Simulation summary

| crystal | case | functional | remark | segregation energy from the eighth atomic layer to the top atomic layer (negative if favourable) [eV] | segregation energy from the eighth atomic layer to the second atomic layer (a fourfold site next to two anions) (negative if favourable) [eV] | segregation energy from the eighth atomic layer to the second atomic layer (a threefold site next to one anion) (negative if favourable) [eV] | segregation energy from the eighth atomic layer to the fourth atomic layer (negative if favourable) [eV] | segregation energy from the eighth atomic layer to the sixth atomic layer (negative if favourable) [eV] |
|---|---|---|---|---|---|---|---|---|
| clean GaAs(001)-c(4×4)β, strained by −3.0% in its plane | neutral C atom on As's site, lateral cell area of 1.20 nm² | RPBE//r2SCAN+rVV10 | r2SCAN+rVV10 missed its lab check | 0.89 | 0.26 | 0.58 | -0.37 | -0.01 |